{"formula": "Sn3ZrSSe7", "sg": "P1, no. 1", "case": "neutral S on the Se site (site 1 of 7), 24-atom cell, chemical potentials of the pure elements", "xc": "rVV10", "formation energy [eV]": -0.46}
{"formula": "OsPuB4", "sg": "Cmmm, no. 65", "case": "neutral B self-interstitial, 24-atom cell, chemical potentials of the pure elements", "xc": "MACE-MPA-0 (machine-learned potential)", "remark": "not the ground state", "formation energy [eV]": 2.65}
{"formula": "Ba2H3I", "sg": "P-3m1", "case": "neutral I vacancy, 24-atom cell, from the pure elements", "xc": "r²SCAN", "formation energy [eV]": 4.06}
{"formula": "BaPtIrGe2", "sg": "I-4m2", "case": "neutral Ir vacancy, 25-atom cell, from the pure elements", "xc": "PBEsol", "formation energy [eV]": 0.89}